DFT results

Within r²SCAN-D4//PBE0-D3(BJ), the gas-phase reaction HfCl3(NHMe) → HfHCl3 + HN=CH2 (remark: not checked against measurements; the saddle lies below the separated products) is found to have a ΔH‡_298K for a single step of 188.7 kJ mol⁻¹.
Within CCSD(T)//PBE0-D3(BJ), the gas-phase reaction AsH2(OiPr) → AsH + iPrOH (remark: not checked against measurements; the products need a change of spin) is found to have a ΔH‡_298K for a single step of 203.4 kJ mol⁻¹.
Within r²SCAN-D4//ωB97X-D3(BJ), the exchange reaction SiHCl3(g) + AlI3(g) → SiCl3I(g) + AlHI2(g) (remark: not checked against measurements) is found to have an activation enthalpy at 298 K relative to the separated reactants on the singlet surface of 83.5 kJ mol⁻¹.
the gas-phase reaction Si(CH3)2(N(CH3)2)2 + Si(NH2)4 → Si(CH3)2(N(CH3)2)(NHSi(NH2)3) + HN(CH3)2 (second reactant: a molecular model of an amino group; surface modeled: silicon nitride) was studied in PBE0-D3(BJ)//ωB97X-D3(BJ) (remark: not checked against measurements), where its activation enthalpy at 298 K relative to the separated reactants on the singlet surface equals 125.7 kJ mol⁻¹.
the gas-phase reaction Ca(NEt2)2 → CaH(NEt2) + EtN=CHMe was studied in ωB97M-V//PBE0-D3(BJ) (remark: not checked against measurements; the saddle lies below the separated products), where its ΔH‡_298K for a single step equals 86.4 kJ mol⁻¹, its G_TS − G_reactants at 298 K and 1 bar, single step equals 85 kJ mol⁻¹, its G_TS − G_reactants at 500 K and 1 bar, single step equals 84 kJ mol⁻¹ and its G_TS − G_reactants at 700 K and 1 bar, single step equals 83 kJ mol⁻¹.
Within ωB97M-V//ωB97X-D3(BJ), the gas-phase reaction CH3CH2OH + cyclo[OSiH2OSiH2] → CH3CH2OSiH2OSiH2OH (second reactant: a molecular model of a siloxane ring of two Si; surface modeled: silica) (remark: not checked against measurements) is found to have an activation enthalpy at 298 K relative to the separated reactants on the singlet surface of 19.7 kJ mol⁻¹.
Within PBE0-D3(BJ), the gas-phase reaction SiF3(NHMe) → SiHF3 + HN=CH2 (remark: not checked against measurements) is found to have a ΔH‡_298K for a single step of 334.2 kJ mol⁻¹ and a ΔS‡ (298 K, 1 bar), one step of -16 J/(mol K).
Within CCSD(T)//ωB97X-D3(BJ), the exchange reaction SiH3N(CH3)2(g) + SiH2I2(g) → SiH3I(g) + SiH2IN(CH3)2(g) (remark: not checked against measurements; its basis overbinds saddles with such heavy atoms, so the barrier is probably too low) is found to have an activation enthalpy at 298 K relative to the separated reactants on the singlet surface of 44.8 kJ mol⁻¹.
Within CCSD(T)//PBE0-D3(BJ), the gas-phase reaction BCl2(OiPr) → BCl2(OH) + propene (remark: not checked against measurements) is found to have a ΔH‡_298K for a single step of 237.0 kJ mol⁻¹.
the gas-phase protolysis GeH4 + N2H4 → GeH3NHNH2 + H2 was studied in PBE0-D3(BJ)//ωB97X-D3(BJ) (remark: the same calculation in ωB97M-V missed its lab check on activation energies), where its activation enthalpy at 298 K relative to the separated reactants on the singlet surface equals 180.5 kJ mol⁻¹.
the gas-phase insertion WH2Cp2 + SiCl2 → WH(SiHCl2)Cp2 was studied in PW6B95-D3(BJ)//ωB97X-D3(BJ) (remark: the same calculation in ωB97M-V missed its lab check on activation energies), where its activation enthalpy at 298 K relative to the separated reactants on the singlet surface equals 17.2 kJ mol⁻¹.
the gas-phase reaction Si(OCH3)3(CH2CH2CH3) + cyclo[OSiH2OSiH2OSiH2OSiH2] → Si(OCH3)2(CH2CH2CH3)(OSiH2OSiH2OSiH2OSiH2OCH3) (second reactant: a molecular model of a siloxane ring of four Si; surface modeled: silica) was studied in ωB97M-V//ωB97X-D3(BJ) (remark: not checked against measurements), where its activation enthalpy at 298 K relative to the separated reactants on the singlet surface equals 71.6 kJ mol⁻¹.
Within ωB97M(2)//PBE0-D3(BJ), the gas-phase reaction GaMe2Et → GaHMe2 + C2H4 (remark: the same calculation in ωB97M-V missed its lab check) is found to have a ΔH‡_298K for a single step of 150.2 kJ mol⁻¹.
Within PBE0-D3(BJ)//ωB97X-D3(BJ), the abstraction reaction SiHCl3 + CH3 → SiHCl2 + CH3Cl in the gas phase (remark: the same calculation in ωB97M-V missed its lab check on activation energies) is found to have a ΔH‡(298 K) relative to separated reactants on the doublet surface of 115.5 kJ mol⁻¹.
Within CCSD(T)//ωB97X-D3(BJ), the gas-phase reaction Al(CH3)3 + cyclo[OSiH2OSiH2] → Al(OSiH2OSiH2CH3)(CH3)2 (second reactant: a molecular model of a siloxane ring of two Si; surface modeled: silica) (remark: not checked against measurements) is found to have an activation enthalpy at 298 K relative to the separated reactants on the singlet surface of -55.1 kJ mol⁻¹.
Within PW6B95-D3(BJ)//ωB97X-D3(BJ), the gas-phase oxidative addition RhCl(CO) + SiH2Cl2 → Rh(SiH2Cl)Cl2(CO) (remark: the same calculation in ωB97M-V missed its lab check on activation energies) is found to have a TS enthalpy relative to isolated reactants (triplet surface, T = 298 K) of 34.9 kJ mol⁻¹.
the gas-phase reaction MoCl5 + C6H5OH → Mo(OC6H5)Cl4 + HCl (second reactant: a molecular model of a phenolic hydroxyl; surface modeled: an oxidised carbon mask, or a resist) was studied in PBE0-D3(BJ)//ωB97X-D3(BJ) (remark: not checked against measurements), where its ΔH‡(298 K) relative to separated reactants on the doublet surface equals 4.2 kJ mol⁻¹.
Within ωB97M(2)//PBE0-D3(BJ), the gas-phase reaction CH3NCHC(CH2)OH → CH3NCHCCH + H2O (remark: the same calculation in ωB97M-V missed its lab check on main-group barriers) is found to have an activation enthalpy ΔH‡ at 298 K, one step of 341.1 kJ mol⁻¹.
Within PBE0-D3(BJ)//ωB97M-V, the gas-phase reaction Al(acac)3 + NH3 → Al(NH2)(acac)2 + Hacac (acac: acetylacetonato) (remark: not checked against measurements; the barrier from the reactants' complex may be much higher) is found to have an enthalpy of activation, ΔH‡, at T = 298 K for a single step, with separated reactants as the zero of enthalpy of 126.2 kJ mol⁻¹.
Within CCSD(T)//PBE0-D3(BJ), the gas-phase reaction BH3 + HF → BH2F + H2 (remark: not checked against measurements; the barrier from the reactants' complex may be much higher) is found to have an enthalpy of activation, ΔH‡, at T = 298 K for a single step, with separated reactants as the zero of enthalpy of 46.3 kJ mol⁻¹.
the gas-phase addition OsO4 + HCHO → OsO2(HCOO)(OH) was studied in PW6B95-D3(BJ)//ωB97X-D3(BJ) (remark: not checked against measurements), where its activation enthalpy at 298 K relative to the separated reactants on the singlet surface equals 90.5 kJ mol⁻¹.
the gas-phase reaction PH2(SH) → PH + H2S was studied in ωB97M(2)//PBE0-D3(BJ) (remark: not checked against measurements; the products need a change of spin), where its ΔH‡_298K for a single step equals 246.3 kJ mol⁻¹.
Within ωB97M(2)//PBE0-D3(BJ), the gas-phase reaction SiH3N(C(CH3)(NCH(CH3)2))(CH(CH3)2) → SiHN(C(CH3)(NCH(CH3)2))(CH(CH3)2) + H2 (remark: the same calculation in ωB97M-V missed its lab check on main-group barriers) is found to have an activation enthalpy ΔH‡ at 298 K, one step of 238.0 kJ mol⁻¹.
the gas-phase protolysis ScCp3 + HI → ScCp2I + CpH was studied in PBE0-D3(BJ)//ωB97X-D3(BJ) (remark: the same calculation in ωB97M-V missed its lab check on activation energies), where its activation enthalpy at 298 K relative to the separated reactants on the singlet surface equals -5.5 kJ mol⁻¹.